Relaxed structures from a DFT study of a free-standing (111) film of 5 cation layers cut from polar orthorhombic (Pca21) ZrO2; polar axis c, with 2 H2O taken up on each face per 46 Å² cell

They can include metastable forms, forms that only their symmetry keeps from distorting, and reference structures, such as a clean host or a free molecule. Many lattices were held, and may come from another functional. Learned potentials proposed many of the starting structures, and made any amorphous part.

A film (8 H, 44 O and 20 Zr atoms), relaxed in r2SCAN+rVV10:
72
Lattice="7.1749 0 0 3.5716 6.3778 0 0 0 31.3" pbc="T T F"
H 3.485 3.614 7.024
H 5.985 4.357 7.169
O 3.606 4.542 7.25
H 8.601 5.98 7.606
O 6.621 4.877 7.672
H 5.353 6.124 7.871
O 1.139 0.193 8.469
O 8.812 6.071 8.544
O 3.585 2.448 8.872
Zr 3.491 4.83 9.24
O 7.008 2.518 9.292
Zr 1.823 1.747 9.637
Zr 7.147 4.668 9.626
Zr 5.263 1.555 9.713
O 9.022 3.876 10.139
O 5.18 4.287 10.246
O 3.373 0.27 10.336
O 6.611 0.117 10.627
O 1.584 1.616 11.624
O 4.785 2.001 11.605
O 7.178 4.544 11.889
Zr 3.455 0.463 12.465
Zr 5.362 3.743 12.549
O 3.392 4.483 12.456
Zr 7.119 0.282 12.635
Zr 8.832 3.483 12.667
O 5.373 5.844 13.201
O 6.941 2.287 13.288
O 8.756 6.328 13.325
O 2.969 2.088 13.681
O 5.145 3.579 14.589
O 8.327 4.014 14.56
O 7.18 0.194 14.897
O 3.38 0.101 15.435
Zr 7.024 2.468 15.429
Zr 5.22 5.443 15.632
Zr 8.935 5.73 15.561
Zr 3.54 2.292 15.668
O 5.377 1.465 16.212
O 1.576 1.99 16.331
O 3.335 4.287 16.275
O 6.539 4.083 16.671
O 4.7 6.005 17.531
O 8.732 5.586 17.598
O 3.576 2.22 17.884
O 6.942 2.096 18.449
Zr 3.423 4.455 18.44
Zr 1.745 1.351 18.497
Zr 5.196 1.096 18.65
Zr 7.105 4.286 18.667
O 8.931 3.453 19.193
O 6.892 6.295 19.201
O 5.159 3.981 19.333
O 10.106 6.099 19.661
O 1.601 1.168 20.544
O 4.632 1.63 20.547
O 7.196 4.332 20.94
Zr 3.357 0.09 21.367
O 3.279 4.088 21.414
Zr 8.732 3 21.632
Zr 5.311 3.401 21.601
Zr 10.652 6.336 21.576
O 6.866 1.95 22.028
O 5.25 5.513 22.135
O 8.731 6.139 22.484
O 2.769 1.597 22.745
H 8.625 5.293 23.057
H 3.506 2.047 23.252
O 4.797 2.977 23.525
O 8.385 3.869 23.475
H 5.483 2.49 23.992
H 8.795 3.537 24.276
